When Si substituting for P in a sheet of MgPSe3 (12.5% Si) is calculated with HSE06 (remark: doubtful), the total spin magnetic moment of the cell is 1 μ_B.

When the (11-20) facet of Zr4C3P [R-3m] (film thickness 5.1 Å) is calculated with r2SCAN+SOC, the N(E) within ~0.2 eV of E_F is 0.440 states/eV per atom.

We ran MS1 on a sheet of Hf2TiSe6 [P-31m] (4 layers) and found that its CBM depth below vacuum is 5.19 eV.

We ran r2SCAN+SOC on the (010) facet of Y6GeTe3Se2 [C2/m] (film thickness 6.2 Å) and found that its N(E) within ~0.2 eV of E_F is 0.467 states/eV per atom.

We ran PET-OMat-S (machine-learned potential) on Ga3In3PAs5 [R3] and found that its cell volume per atom is 26.2 Å³ per atom.

When a neutral Al vacancy (next to 3 Ni and 3 Pt) in Al6CuNiPt2 [P3m1] (30-atom supercell, elemental reference states) is calculated with r2SCAN (remark: doubtful), the formation energy is 2.71 eV.

We ran PBEsol on SrBa2STeSe [Pm] and found that its calculated band-gap energy is 1.62 eV.

When a neutral Al vacancy (site 1 of 6) in Al12W2NbTi [Pmmm] (32-atom supercell, elemental reference states) is calculated with MS-B86bl (remark: doubtful: it includes the strain energy of another functional's geometry), the formation energy is 1.02 eV.

When the (001) facet of TaTiO4 [P2/c] (film thickness 7.5 Å) is calculated with v2-sregTM, the net spin moment is 0.17 μB per atom.

When C at the N position in Ni2PdFeN [P4/mmm] (1 out of 6) is calculated with r2SCAN, the N(E) within ~0.4 eV of E_F is 0.722 states/eV per atom, the spin polarization ratio near the Fermi energy is -51.53 %, the total spin magnetic moment of the cell is 25.26 μ_B and the largest local spin magnetic moment μ_spin is 3.058 μ_B.

When the (10-10) facet of Ga3FeNb2 [P6_3/mmc] (film thickness 13.1 Å) is calculated with r2SCAN (remark: doubtful: it includes the strain energy of another functional's geometry), the surface formation energy is 1.74 J m⁻².

We ran r2SCAN on a neutral Sr vacancy (next to 4 Ba, 6 Ca and 2 Sr) in Ca8Sr3Ba3 [P-1] (supercell of 28 atoms) and found that its N(E) within ~0.4 eV of E_F is 1.283 states/eV per atom.

When the (100) facet of NiPtRhW [I-4m2] (film thickness 3.8 Å) is calculated with r2SCAN, the N(E) within ~0.2 eV of E_F is 1.112 states/eV per atom.

When Hg4BeTe5 [I-4] is calculated with PBEsol, the calculated band-gap energy is 0.00 eV.

When Ti2IrSi2 [P4/mbm] is calculated with HISS, the calculated band-gap energy is 0.00 eV.

We ran r2SCAN on a neutral Si vacancy (site 5 of 7) in Si15C [Cmm2] (32-atom cell, Si-rich growth conditions) (remark: doubtful: a label or description may not fit the structure that was computed) and found that its formation energy is 3.28 eV.

We ran HSE06 on Ta substituting for V (site 2 of 3) in V5S8 [C2/m] (1 in 10) (remark: doubtful: the cells may be in different spin or electronic states, so their differences needn't come from the stated change) and found that its total spin magnetic moment of the cell is 18 μ_B.

We ran HSEsol+SOC on a thin (10-10)-oriented layer of AlHf2B6 (~9 Å thick ({11-20} of the parent hexagonal lattice)) and found that its calculated band-gap energy is 0.00 eV.

When the (001) facet of MnB [Cmcm] (film thickness 4.4 Å) is calculated with r2SCAN+rVV10, the surface formation energy is 3.28 J m⁻².

When AsSb4P [Cm] is calculated with LDA (remark: doubtful: it includes the strain energy of another functional's geometry), the enthalpy of mixing ΔH_mix from the Cm end members AsP5 and AsSb5 is 11.73 meV/atom.

When a neutral O interstitial in SnLaMg [I4/mmm] (supercell of 30 atoms) is calculated with r2SCAN, the maximum change in position of a host atom is 0.105 Å.

We ran GW (G₀W₀@r2SCAN) on Ge at the Nb position in NbTlOF4 [C2] (1 out of 4) and found that its calculated gap between the highest occupied and lowest unoccupied levels is 4.347 eV.

When a sheet of MnS5F [P1] (1 layer) is calculated with r2SCAN+rVV10 (remark: doubtful: the cells may differ in a second way, such as a distortion that only some of them made, so their differences needn't come from the stated change), the energy of cleavage is 0.42 J m⁻².

We ran HSEsol on Al6C3N2 [R-3m] and found that its calculated largest eigenvalue gap in the neighborhood of the Fermi level is 0.359 eV and its calculated gap between the highest occupied and lowest unoccupied levels is 0.359 eV.

When Zn2IrFe2RuTi2 [P-4m2] is calculated with MACE-MPA-0 (machine-learned potential), the cell volume per atom is 13.7 Å³ per atom.

When D024 Ni3Ti is calculated with r2SCAN, the unit cell dimension a is 5.056 Å, the length of lattice vector c is 8.242 Å, the crystal density is 8.152 g/cm^3, the average nearest-neighbor distance is 2.489 Å and the minimum nearest-neighbour distance is 2.442 Å. When Ni3Ti (P63/mmc) is measured, a = 5.106, c = 8.307 Å (eta, hexagonal).

When the (100) facet of SnZnCo [Ama2] (film thickness 10.3 Å) is calculated with LDA (remark: doubtful: it includes the strain energy of another functional's geometry), the surface formation energy is 1.35 J m⁻².

We ran HISS on AlZr2Sc [P4/mmm] and found that its N(E) within ~0.4 eV of E_F is 0.846 states/eV per atom.

We ran r2SCAN+D3(BJ) on a neutral F vacancy (site 2 of 2) in VBaKF6 [P3m1] (27-atom supercell, elemental reference states) (remark: doubtful: it includes the strain energy of another functional's geometry) and found that its formation energy is 5.60 eV.

We ran LDA on the (001) facet of Mn2Ge [I4/mmm] (film thickness 12.3 Å) and found that its calculated band-gap energy is 0.00 eV.

We ran AK13 on Mg substituting for W in WO3 [P4/nmm] (1 in 8) and found that its calculated largest eigenvalue gap in the neighborhood of the Fermi level is 1.806 eV and its calculated gap between the highest occupied and lowest unoccupied levels is 0.000 eV. In experiments on undoped WO3 (monoclinic, P21/c), the band gap is 2.8 eV.

We ran PBEsol on the (010) surface of Pd3Ge [Pnma] (7.8 Å film) and found that its vacuum work function is 4.63 eV.